compound	symmetry	case	functional	remark	result
bare Pt(111) surface	-	ordered monolayer of the phosphonic acid C2H7O3P (R-PO(OH)2 → RPO3H* + ½ H2, R = ethyl), coverage 5 molecules nm⁻², 1 per surface cell	BEEF-vdW on rev-vdW-DF2 geometries	not checked against measurements; includes a rearrangement of the surface	per-molecule reaction energy ΔEr (from the uncoated surface and gaseous reactant, ΔEr < 0 favorable) -0.31 eV
rhombohedral LaAlO3	R-3c	Cu on Al's site, net spin 2 μB at charge 0 and 1 μB at charge -1	DD-r2SCAN	such values missed their lab check	emission linewidth at 0 K for electron capture by the 0 charge state 0.58 eV; PL FWHM (0 K, hole capture, initial charge -1) 0.54 eV